Calculated properties

crystal & case & method & ZPE [eV] \\
\hline
gaseous Sn(CH2SiMe3)Cl3⁻ & doublet, anion of: trichloro(trimethylsilylmethyl)tin & ωB97X-D3(BJ) & 3.846 \\